Computed values

HSEsol gives V_Ga (q = 0) (site 3 of 3) in ordered Ga0.5Al0.5As (space group P1, No. 1) (36-atom cell) (remark: doubtful) a net spin magnetisation per cell of 0.000 μ_B and a largest single-site spin moment (m_max) of 0.000 μ_B. PBE predicts that a Cd2Zn3S3Te2(11-20) slab (space group R3m, No. 160) (8.4 Å film) has a ⟨d_NN⟩ of 2.455 angstrom, a film thickness t from the outermost nuclear positions of 7.678 angstrom and a min. internuclear distance of 2.286 angstrom. HSE06 gives a GeSc2Se2Te2(010) slab (space group Imm2, No. 44) (8.7 Å film) a calculated energy gap of 1.45 eV. PBE predicts that Ca_Sc in ScCuOTe (space group Pmm2, No. 25) (25% Ca) has a calculated energy of the lowest unoccupied state relative to the highest occupied state of 0.000 eV. PBEsol gives In_Pd in Cs2PdCl4 (space group P4/mmm, No. 123) (1 in 4) an energy of substitution of -0.21 eV. GFN1-xTB (tight binding) predicts that NbWSe3S (space group Cm) has a density of states N(E) averaged over approximately E_F ± 0.4 eV of 0.549 states/eV per atom, a highest Γ-point phonon frequency of the simulation cell of 369.9 cm⁻¹ and an energy relative to the composition-weighted average of NbWS4 and NbWSe4 in their Pm forms of -22.66 meV per atom. SCAN gives HfSn2GeO8 (space group P-1) (remark: doubtful: it includes the strain energy of another functional's geometry) a ΔH_f of -2.36 eV atom⁻¹. r2SCANh predicts that a zincblende Si0.5Ge0.5(110) slab (17.8 Å film, hydrogen-capped) has an electron affinity χ of 3.30 eV. PET-MAD-S 1.6+D3(BJ) (machine-learned potential) predicts that ordered In0.8Ga0.2As (space group Imm2, No. 44) has a Θ_D (elastic) of 246.6 K. r2SCAN gives a clinopyroxene MgGeO3(001) slab (10.3 Å film) an ionization potential (IP) of 6.97 eV. PBEsol gives La substituting for Ce in CeMo2CSi2 (space group Cmmm) (under +1% of biaxial strain in the (110) plane (on the ordered crystal's own axes), 1 in 4) an energy of substitution of 0.00 eV. LDA predicts that a sheet of Ge4SSeTe2 (space group Pm) (2 layers) (remark: doubtful) has an energy of cleavage of 0.37 J/m^2.